Computed values

- Pd$_{2}$GeSi (Pmn2$_{1}$): PET-OMAD-S (machine-learned potential) (remark: without LO-TO splitting) highest zone-center phonon frequency 361 cm⁻¹
- BaSrF$_{2}$I$_{2}$(0 1 0) surface (P2$_{1}$/m), 9.1 Å film: DFT (LDA) electron affinity 2.12 eV
- mohite (dicopper tin trisulfide), (0 1 0) slab, 5.7 Å film: SCAN electron affinity 4.99 eV
- cobalt gallate (CoGa$_{2}$O$_{4}$) (I4$_{1}$/amd), Sb-on-Co substitution, 1 in 4: DFT-PBE (remark: doubtful: the moment doesn't fit the electron count, so bands are partly filled on this k-mesh) net spin moment of the cell 2.248 μB, largest spin moment on one atom 2.493 μB